DFT results

Calculations on Cd replacing Al (CdAl) in wurtzite aluminium nitride (net charge -1 e) with r2SCAN yield a Cd self-force constant along the softest principal axis of 13.9 eV/Å², a middle eigenvalue of the on-site force-constant matrix of Cd of 14.2 eV/Å² and an on-site spring constant k_max of cadmium in the direction of greatest stiffness of 14.2 eV/Å². Calculations on Cd at a substitutional site (CdGe) in diamond-cubic germanium (Fd-3m) (net charge -2 e) with PBEsol (remark: the host's gap nearly or wholly closes in this functional; sensitive to a small gap between the defect's levels) yield a Cd self-force constant (same in all directions) of 8.7 eV/Å². Calculations on zinc-blende cadmium(II) telluride with PBEsol yield a Cd self-force constant (same in all directions) of 4.8 eV/Å².